{"formula": "Pr(HPO3)(H2PO2)·2H2O", "sg": "P212121", "case": "(001) surface plane, outermost layer H, subsurface H and H", "xc": "r2SCAN+rVV10", "cleavage energy [meV/Å²]": 22.5, "tensile surface stress averaged over directions [N/m]": -0.1}
{"formula": "2H-WTe2", "sg": "P63/mmc", "case": "(0001) surface, ending in Te over W", "xc": "r2SCAN+rVV10", "cleavage energy [meV/Å²]": 24.7, "tensile surface stress averaged over directions [N/m]": 0.0}
{"formula": "SnSO4", "sg": "P-1", "case": "(001) surface plane, outermost layer O, subsurface Sn", "xc": "r2SCAN+rVV10", "cleavage energy [meV/Å²]": 21.0, "tensile surface stress averaged over directions [N/m]": 0.2}
{"formula": "Ba2SrZn2Ge2", "sg": "R-3m", "case": "(0001) surface, ending in Ba over ZnGe", "xc": "r2SCAN+rVV10", "cleavage energy [meV/Å²]": 51.3, "tensile surface stress averaged over directions [N/m]": 0.1}